Computed values

* Ba2CuTaO6 (space group Fm-3m, #225): HSE computed band gap 2.00 eV